Computed values

Crystal  System  Theory  Remark  Result
one H2S molecule on suspended monolayer 1H-MoS2 with a single-ring hole, three Mo and three S columns in top view removed  -  rev-vdW-DF2 on r2SCAN+rVV10 geometries  r2SCAN+rVV10 missed its lab check on the few such cases measured; the empty sheet may be in a higher spin state; one such state, which may not be the lowest  reaction energy for dissociative chemisorption from the gas phase -2.07 eV
one Ne atom on free-standing monolayer 1H-MoS2 with a vacancy of one Mo and all its six S neighbours  -  r2SCAN+rVV10  r2SCAN+rVV10 missed its lab check on the few such cases measured; the empty opening is metastable  energy at the translocation transition state relative to the isolated gas species and membrane 0.38 eV; permeation barrier height E(TS) − E(physisorbed) 0.47 eV
one Ne atom on free-standing graphene with a four-atom hole (one C and its three neighbours)  -  HSE06-D3(BJ) on r2SCAN+rVV10 geometries  r2SCAN+rVV10 missed its lab check on the few such cases measured; partly strain, at r2SCAN+rVV10's lattice constant  energy at the translocation transition state relative to the isolated gas species and membrane 1.58 eV; permeation barrier height E(TS) − E(physisorbed) 1.60 eV
one H2 molecule on free-standing graphene with a trivacancy  -  HSE06-D3(BJ) on r2SCAN+rVV10 geometries  r2SCAN+rVV10 missed its lab check on the few such cases measured; bonds of the sheet break open; one such state, which may not be the lowest  reaction energy for dissociative chemisorption from the gas phase -3.61 eV
one H2 molecule on free-standing monolayer 1H-MoTe2 with one Te vacancy in the upper face  -  rev-vdW-DF2 on r2SCAN+rVV10 geometries  r2SCAN+rVV10 missed its lab check on the few such cases measured; one such state, which may not be the lowest  reaction energy for dissociative chemisorption from the gas phase -0.81 eV
isolated NH3 molecule on free-standing 1L h-BN with an 16-atom pyrene-type pore whose 10 rim atoms are each bonded to one H  the relaxed defect's two sides differ, and one is called the upper  RPBE-D3(0) on r2SCAN+rVV10 geometries  r2SCAN+rVV10 missed its lab check on the few such cases measured; partly strain, at r2SCAN+rVV10's lattice constant; only a gas that has settled in a well meets a barrier  energy at the translocation transition state relative to the isolated gas species and membrane -0.29 eV
Ne/1H-MoTe2 (one Ne atom, pristine free-standing monolayer)  -  HSE06-D3(BJ) on r2SCAN+rVV10 geometries  r2SCAN+rVV10 missed its lab check on the few such cases measured; partly strain, at r2SCAN+rVV10's lattice constant  energy at the translocation transition state relative to the isolated gas species and membrane 5.75 eV; permeation barrier height E(TS) − E(physisorbed) 5.78 eV; E(highest point of passage) − E(well inside the opening) 0.52 eV